{"formula": "Cu2BaGeS4", "sg": "No. 152", "case": "temperature: 900, bands: hse06, doping: 19", "xc": "Boltzmann transport at a constant relaxation time (r²SCAN's bands fitted to HSE06's, with spin-orbit coupling)", "Seebeck coefficient at 900 K and an electron concentration of 10¹⁹ cm⁻³ in the constant relaxation time approximation [μV/K]": -450, "conductivity mass of electrons (n = 10¹⁹ cm⁻³, T = 900 K) [mₑ]": 0.85, "Nv*K* for 10¹⁹ electrons/cm³ at T = 900 K": 1.5, "(S²σ)_max for electron doping (CRTA, τ = 10 fs, T = 900 K) [μW/(cm K²)]": 24.7, "best-axis power factor S²σ at optimal electron doping at 900 K for a relaxation time of 10 fs [μW/(cm K²)]": 25.6, "best-to-worst-axis S²σ ratio at 900 K, at the electron concentration that maximises the best-axis S²σ": 1.1}